Task: estimate the ωB97X-D3(BJ) result for the gas-phase addition RuO4 + H2 → RuO2(OH)2.
Answer: singlet TS entropy relative to isolated reactants (T = 298 K, p = 1 bar) -110.5 J/(mol K) and zero-point vibrational energy contribution to the enthalpy of activation from separated reactants along the singlet path 9.0 kJ mol⁻¹